Ca2Pt2Pd2P3 (No. 119) | HSE06 | volume: 17.8 A^3/atom